First-principles data

Formula & Case & Theory & C_Q(¹¹B) [MHz] & net unpaired spin inside the atomic Voronoi polyhedron [electrons] \\
\hline
hexagonal BN & C_N–C_B, at the measured lattice, charge +1, spin 1/2, about C2v symmetry, nucleus: B with 2 N at 1.43 Å and 1 C at 1.54 Å, 1.54 Å from the atom with the most spin, mean of 2 alike & r2SCAN on HSE06 geometries & 4.03 & 0.006 \\